With optB88-vdW//rev-vdW-DF2, we obtain for the reaction Ni(tmeda)Cl2(g) + 2 Zn(C2H5)2(g) → Ni(s) + 2 Zn(C2H5)Cl(g) + 3/2 C2H4(g) + 1/2 C2H6(g) + 2 C2H2(g) + 2 HCN(g) + 11/2 H2(g) (tmeda: tetramethylethylenediamine) (remark: this method missed its lab check, putting depositions too far uphill) an electronic reaction energy of 8.98 eV, a reaction free energy with each gas at 1 bar (200 °C) of -0.07 eV, a reaction free energy with each gas at 1 bar (300 °C) of -1.60 eV and a reaction free energy with each gas at 1 bar (400 °C) of -3.15 eV.